First-principles data

Q: What does PET-OMat-S (machine-learned potential) give for a Pd substitutional on Ag (14-fold site) in Mg-Au-Ag compound Mg₄Au₂Ag₃ in P-3m1 (on 1 of 12 sublattice sites)?
A: The substitution energy is -0.67 eV.

Q: What does r2SCAN give for a P substitutional on N in ordered Sr₂NBr₀.₅I₀.₅ in R-3m (on 1 of 8 sublattice sites)?
A: The theoretical maximum gap around the Fermi energy is 2.071 eV and the theoretical HOMO-LUMO gap is 2.071 eV.